DFT results

## GaAl4Zn3 (R-3m)
HISS results
remark: doubtful: the k-mesh, or the interpolation on it, may be too coarse
stiffness matrix element C44: 54.95 GPa

## Co5Pd (P-3m1)
SevenNet-0 (machine-learned potential) results
stiffness matrix element C44: 44.62 GPa
Poisson's ratio from the Hill-averaged bulk and shear moduli: 0.362

## Pd2HfSi2 (I4/mmm)
PET-MAD-S 1.6 (machine-learned potential) results
remark: doubtful: the cell is unstable against strain in DFT
stiffness matrix element C44: 51.56 GPa
Poisson's ratio from the Hill-averaged bulk and shear moduli: 0.385
aggregate compressional wave velocity V_P: 4.941 km s⁻¹
transverse wave speed c_T in a polycrystalline solid: 2.136 km s⁻¹
Debye temperature derived from elastic moduli: 288.5 K

## Pt5Rh4 (I4/mmm)
PET-MAD-S 1.6 (machine-learned potential) results
stiffness matrix element C44: 106.5 GPa
Poisson's ratio from the Hill-averaged bulk and shear moduli: 0.329
aggregate compressional wave velocity V_P: 4.517 km s⁻¹
transverse wave speed c_T in a polycrystalline solid: 2.281 km s⁻¹
Debye temperature derived from elastic moduli: 311.3 K

## Ga2Ni2LaMg (P-3m1)
PET-OMat-S (machine-learned potential) results
stiffness matrix element C44: 35.97 GPa
Poisson's ratio from the Hill-averaged bulk and shear moduli: 0.304
aggregate compressional wave velocity V_P: 4.502 km s⁻¹
transverse wave speed c_T in a polycrystalline solid: 2.388 km s⁻¹
Debye temperature derived from elastic moduli: 301.6 K

## NiCo3Rh2 (P3m1)
SevenNet-0 (machine-learned potential) results
stiffness matrix element C44: 59.27 GPa
Poisson's ratio from the Hill-averaged bulk and shear moduli: 0.370
aggregate compressional wave velocity V_P: 5.849 km s⁻¹
transverse wave speed c_T in a polycrystalline solid: 2.656 km s⁻¹
Debye temperature derived from elastic moduli: 387.4 K

## delafossite InCuO2 (R-3m)
MACE-MPA-0 (machine-learned potential) results
stiffness matrix element C44: 16.44 GPa
Poisson's ratio from the Hill-averaged bulk and shear moduli: 0.366
aggregate compressional wave velocity V_P: 5.000 km s⁻¹
transverse wave speed c_T in a polycrystalline solid: 2.300 km s⁻¹
Debye temperature derived from elastic moduli: 317.1 K

## CrRu5Al4 (P4/mmm)
SevenNet-l3i5 (machine-learned potential) results
stiffness matrix element C44: 64.05 GPa
Poisson's ratio from the Hill-averaged bulk and shear moduli: 0.353
aggregate compressional wave velocity V_P: 6.077 km s⁻¹
transverse wave speed c_T in a polycrystalline solid: 2.898 km s⁻¹
Debye temperature derived from elastic moduli: 408.0 K